Calculated properties

| Crystal | Space group | Functional | n | n$_{max}$ − n$_{min}$ |
|---|---|---|---|---|
| Pb2Bi2HgSe5 | R-3m | r²SCAN, of the electrons alone, at long wavelengths | 3.902 | 0.422 |